* Zr3Rh2IrAl3 (P-62m): r2SCAN meta-GGA (remark: metallic, and in good metals electrons carry most of the heat) bulk modulus divided by modulus of rigidity 3.99, longitudinal sound velocity 5.22 km/s, transverse elastic wave velocity vt 2.26 km/s, average sound velocity 2.55 km/s, θ_Debye 294 K, glass limit of κ_lat 0.81 W m⁻¹ K⁻¹
* SrMg2Au4 (I4/mmm): r2SCAN meta-GGA (remark: metallic, and in good metals electrons carry most of the heat) bulk modulus divided by modulus of rigidity 2.73, longitudinal sound velocity 3.32 km/s, transverse elastic wave velocity vt 1.65 km/s, average sound velocity 1.85 km/s, θ_Debye 201 K, glass limit of κ_lat 0.49 W m⁻¹ K⁻¹